Calculated properties

Calculations on Sr2Au3In6 (P-62m) with r²SCAN yield a number of electrons in occupied 5d states per Au atom of 9.6, an occupied Au 5d band centre relative to EF of -4.81 eV, a number of electrons in occupied 5s states per In atom of 1.3, an occupied In 5s band centre relative to EF of -5.42 eV, a number of electrons in occupied 5p states per In atom of 2.3 and an occupied In 5p band centre relative to EF of -2.88 eV.